Simulation summary

Compound; Space group; System; Functional; Remark; Result
Sr2FeOsO6; P4/mmm; -; DFT-PBE; -; net magnetic moment μ 0.53 Bohr magnetons per atom
alpha-BeCl2; Ibam; -; PBE0@PBE; -; calculated E_g 8.61 eV
TiVSn2S8; C2/m; -; hybrid DFT (HSE06); -; net magnetic moment μ 0.08 Bohr magnetons per atom
TaZrP2; P3m1; at 6 gigapascals; DFT (LDA); -; "mean density of states in a window of roughly ±0.2 eV centred on E_F 0.853 states/eV per atom; mean magnitude of the group velocity on the Fermi surface 2.534 10⁵ m/s"
CsCaH3; Pm-3m; -1% biaxial strain in the (111) plane; r²SCAN+D4; -; volume per atom 19.0 Å^3/atom
TiSiO4 (titanium orthosilicate); Cmmm; -; DFT-PBEsol; -; average electron effective mass 0.78 mₑ
Pt4Mn3Al; Im-3m; -; DFT (r2SCAN); not the ground state; E_form -0.74 eV/atom
La2NiInSb4; P-4m2; -; PET-OMat-S (machine-learned potential); -; E_form -0.62 eV/atom
Ge2SiN4; P2_1/m; -3% (001) biaxial strain; LAK; -; calculated minimum direct energy gap 3.778 eV
ordered Cd0.5Hg0.5S; Cm; +1% strain along [100], no Poisson relaxation; HSE06@PBE; -; calculated E_g 1.14 eV
Sr2SbTaO6; I4/m; -; DFT (r2SCAN); doubtful: it includes the strain energy of another functional's geometry; E_form -2.70 eV/atom
SnTi3Te8; P-4; -; SevenNet-0 (machine-learned potential); "doubtful: it relaxed to a cell whose proportions differ from the given one's by over 8%; without LO-TO splitting"; top zone-centre optical mode 170 cm^-1